Simulation summary

With optB86b-vdW on r2SCAN geometries, we obtain for Co diffusion via vacancies in Pd2Si (No. 189) (substitutional on the Pd site, paired with V_Pd) (remark: the same calculation in r2SCAN missed its lab check; a lower path may be missing) an activation energy of diffusion at a fixed vacancy concentration of 1.52 eV. With PBEsol on r2SCAN geometries, we obtain for Nb diffusion via vacancies in RhAl (No. 221) (substitutional on the Rh site, paired with V_Rh) (remark: the same calculation in r2SCAN missed its lab check; an upper bound) an activation energy of diffusion at a fixed vacancy concentration of 3.46 eV. With optB86b-vdW on r2SCAN geometries, we obtain for Co diffusion via vacancies in NiSi2 (No. 225) (substitutional on the Ni site, paired with V_Ni) (remark: the same calculation in r2SCAN missed its lab check; an upper bound) an activation energy of diffusion at a fixed vacancy concentration of 3.62 eV. With r2SCAN meta-GGA, we obtain for Zr diffusion via vacancies in IrAl (No. 221) (substitutional on the Al site, paired with V_Al) (remark: this method missed its lab check; the ideal crystal is unstable in this method) an activation energy of diffusion at a fixed vacancy concentration of 3.02 eV. With PBEsol on r2SCAN geometries, we obtain for Fe migration by the vacancy mechanism in VN (P-6m2) (on V's site, paired with a vacancy of V) (remark: the same calculation in r2SCAN missed its lab check) an activation energy of diffusion at a fixed vacancy concentration of 2.40 eV. Calculations on K migration by the vacancy mechanism in Ta2C (P-3m1) (on Ta's site, paired with a vacancy of Ta) with r2SCAN meta-GGA (remark: this method missed its lab check) yield an activation energy of diffusion at a fixed vacancy concentration of 2.02 eV. Calculations on Be migration by the vacancy mechanism in Ru2Al3 (I4/mmm) (on Al's site, paired with a vacancy of Al) with optB86b-vdW on r2SCAN geometries (remark: the same calculation in r2SCAN missed its lab check) yield an activation energy of diffusion at a fixed vacancy concentration of 0.89 eV. Calculations on Si diffusion via vacancies in AuAl2 (No. 225) (substitutional on the Al site, paired with V_Al) with optB86b-vdW on r2SCAN geometries (remark: the same calculation in r2SCAN missed its lab check) yield an activation energy of diffusion at a fixed vacancy concentration of 0.86 eV.